Simulation summary

Within r2SCAN, the neutral point defect Va_Nb in MnNb₃Se₆ (space group P6₃22) (Wyckoff position 4f (1/3, 2/3, 0.0), Nb-rich conditions) (remark: ends as Mn on Nb's site beside a vacancy of Mn) is found to have a formation energy of 3.20 eV.